The W-O pair (W_Hf–O_i) in m-HfO2 (charge -1, spin 1/2, about C1 symmetry, nucleus: Hf with 8 O at 2.06 to 2.44 Å, 3.4 Å from the atom with the most spin) was studied in DD-PBE0 on HSE06 geometries, where its Voronoi spin population of the atom equals 0.004 electrons.
Within HSE06, the complex formed by Si-site P and Si-site vanadium in 4H-SiC (4H polytype, charge 0, spin 1, on the quasi-cubic site of Si and the quasi-cubic site of Si, about C1 symmetry, nucleus: Si with 4 C at 1.84 to 1.90 Å, 3.09 Å from the atom with the most spin, mean of 2 alike) is found to have a Voronoi spin population of the atom of 0.008 electrons, a site-projected net spin of s character (PAW sphere) of 0.004 electrons and a PAW-sphere p spin population of the atom of 0.004 electrons.